compound & space group & functional & result \\
\hline
PrCuSn & P6$_3$/mmc & r2SCAN meta-GGA & mean Bader charge (Pr) 1.52 e; mean Bader charge (Cu) -0.49 e; mean Bader charge (Sn) -1.03 e \\
CeHBr$_2$ & R3m & r2SCAN+rVV10 & mean Bader charge (Ce) 1.89 e; mean Bader charge (H) -0.59 e; mean Bader charge (Br) -0.65 e \\
La$_3$Rh$_4$Al$_2$ & C2/m & r2SCAN meta-GGA & mean Bader charge (La) 1.38 e; mean Bader charge (Rh) -1.73 e; mean Bader charge (Al) 1.41 e \\
K$_6$SbO$_5$Br & F$\bar{4}$3m & r2SCAN+rVV10 & mean Bader charge (K) 0.82 e; mean Bader charge (Sb) 2.74 e; mean Bader charge (O) -1.36 e; mean Bader charge (Br) -0.87 e \\
C$_9$H$_9$ClN$_4$O & P$\bar{1}$ & r2SCAN+rVV10 & mean Bader charge (C) 0.39 e; mean Bader charge (H) 0.16 e; mean Bader charge (O) -1.26 e; mean Bader charge (N) -0.84 e; mean Bader charge (Cl) -0.26 e \\
Pt$_2$NiSi & Fmmm & r2SCAN meta-GGA & mean Bader charge (Pt) -0.64 e; mean Bader charge (Ni) 0.12 e; mean Bader charge (Si) 1.17 e \\
La4AuTeSe2 & P2/m & r2SCAN+rVV10 & mean Bader charge (La) 1.55 e; mean Bader charge (Au) -1.80 e; mean Bader charge (Te) -1.44 e; mean Bader charge (Se) -1.48 e \\
RbCrP$_2$SeS$_6$ & C2 & r2SCAN+rVV10 & mean Bader charge (Rb) 0.86 e; mean Bader charge (Cr) 1.42 e; mean Bader charge (P) 1.44 e; mean Bader charge (Se) -0.29 e; mean Bader charge (S) -0.81 e \\
C$_{10}$H$_{13}$O$_{11}$Pr & P$\bar{1}$ & r2SCAN+rVV10 & mean Bader charge (Pr) 2.37 e; mean Bader charge (H) 0.42 e; mean Bader charge (C) 0.61 e; mean Bader charge (O) -1.27 e \\
YZr$_3$ & P6$_3$/mmc & r2SCAN meta-GGA & mean Bader charge (Y) 1.13 e; mean Bader charge (Zr) -0.38 e \\
GaCrNbO$_6$ & P4$_2$nm & r2SCAN+U & mean Bader charge (Ga) 2.05 e; mean Bader charge (Cr) 2.12 e; mean Bader charge (Nb) 2.92 e; mean Bader charge (O) -1.18 e \\
TiPdAuIn & F$\bar{4}$3m & r2SCAN meta-GGA & mean Bader charge (Ti) 1.49 e; mean Bader charge (Pd) -0.88 e; mean Bader charge (Au) -1.15 e; mean Bader charge (In) 0.54 e \\
La$_6$Ir$_3$Ag & P2$_1$/m & r2SCAN meta-GGA & mean Bader charge (La) 1.26 e; mean Bader charge (Ir) -2.08 e; mean Bader charge (Ag) -1.34 e \\
Ga$_4$GeSe$_7$ & Pc & r2SCAN+rVV10 & mean Bader charge (Ga) 1.06 e; mean Bader charge (Ge) 0.73 e; mean Bader charge (Se) -0.71 e \\
Sr3MgPdO6 & R-3c & r2SCAN meta-GGA & mean Bader charge (Sr) 1.59 e; mean Bader charge (Mg) 1.74 e; mean Bader charge (Pd) 1.35 e; mean Bader charge (O) -1.31 e \\
Dy2ZrS5 & Pnma & r2SCAN meta-GGA & mean Bader charge (Dy) 1.97 e; mean Bader charge (Zr) 2.19 e; mean Bader charge (S) -1.22 e \\
PaHBr$_2$ & P6$_3$/mmc & r2SCAN+rVV10 & mean Bader charge (Pa) 1.92 e; mean Bader charge (H) -0.62 e; mean Bader charge (Br) -0.65 e \\
CaNi$_2$Ge & Pmmn & r2SCAN meta-GGA & mean Bader charge (Ca) 1.40 e; mean Bader charge (Ni) -0.49 e; mean Bader charge (Ge) -0.43 e \\
Hf$_2$TiRh$_9$ & P4/mmm & r2SCAN meta-GGA & mean Bader charge (Hf) 1.79 e; mean Bader charge (Ti) 1.56 e; mean Bader charge (Rh) -0.57 e \\
CaCuAuSi$_2$ & I$\bar{4}$m2 & r2SCAN meta-GGA & mean Bader charge (Ca) 1.41 e; mean Bader charge (Cu) -0.09 e; mean Bader charge (Au) -1.15 e; mean Bader charge (Si) -0.09 e \\
Sr3Pt3Zn2 & Cmcm & r2SCAN meta-GGA & mean Bader charge (Sr) 1.34 e; mean Bader charge (Pt) -1.44 e; mean Bader charge (Zn) 0.15 e \\
KCaInCl$_6$ & P$\bar{3}$1c & r2SCAN+rVV10 & mean Bader charge (K) 0.88 e; mean Bader charge (Ca) 1.60 e; mean Bader charge (In) 1.76 e; mean Bader charge (Cl) -0.71 e \\
Sr$_2$Mg$_{15}$Zn$_2$ & R$\bar{3}$m & r2SCAN meta-GGA & mean Bader charge (Sr) 1.28 e; mean Bader charge (Mg) 0.79 e; mean Bader charge (Zn) -1.25 e \\
Ra$_4$Au & Pm$\bar{3}$m & r2SCAN meta-GGA & mean Bader charge (Ra) 0.41 e; mean Bader charge (Au) -1.63 e \\
Sr$_3$Ir$_4$Zn$_2$ & C2/m & r2SCAN meta-GGA & mean Bader charge (Sr) 1.33 e; mean Bader charge (Ir) -1.03 e; mean Bader charge (Zn) 0.07 e \\
YPd$_4$ZnAl$_2$ & R$\bar{3}$m & r2SCAN meta-GGA & mean Bader charge (Y) 1.81 e; mean Bader charge (Pd) -1.40 e; mean Bader charge (Zn) 0.47 e; mean Bader charge (Al) 1.67 e \\
Ta2O5 & Cmcm & r2SCAN meta-GGA & mean Bader charge (Ta) 3.00 e; mean Bader charge (O) -1.20 e \\
Hg$_2$SiF$_6$ & P$\bar{1}$ & r2SCAN+rVV10 & mean Bader charge (Hg) 0.81 e; mean Bader charge (Si) 3.41 e; mean Bader charge (F) -0.84 e \\
Pd$_3$InSb$_2$ & P2$_1$/m & r2SCAN meta-GGA & mean Bader charge (Pd) -0.46 e; mean Bader charge (In) 0.68 e; mean Bader charge (Sb) 0.36 e \\
NiZn$_2$Al$_6$ & P$\bar{6}$2m & r2SCAN meta-GGA & mean Bader charge (Ni) -3.70 e; mean Bader charge (Zn) -1.66 e; mean Bader charge (Al) 1.17 e \\
SrZnAl$_3$ & Cmcm & r2SCAN meta-GGA & mean Bader charge (Sr) 1.32 e; mean Bader charge (Zn) -1.42 e; mean Bader charge (Al) 0.03 e \\
Ni$_2$Al$_2$Si & P$\bar{3}$m1 & r2SCAN meta-GGA & mean Bader charge (Ni) -1.91 e; mean Bader charge (Al) 1.90 e; mean Bader charge (Si) 0.02 e \\